Calculations on monoclinic Mo$_{5}$W in C2/m with DFT-PBEsol yield a cell volume per atom of 15.4 Å^3/atom.